First-principles data

Crystal; System; Theory; Remark; In 3d XPS binding energy shift vs. the mean over In atoms in the defect-free film [eV]
amorphous InGaZnO4 (cooled at 270 K/ps); "In atom (neighbours O at 2.06, 2.09, 2.13, 2.15 and 2.25 Å; nearest metal Ga at 3.01 Å), defect-free, quenched sample 5"; r2SCAN ΔSCF; "not checked against measurements; a learned potential made the glass"; 0.07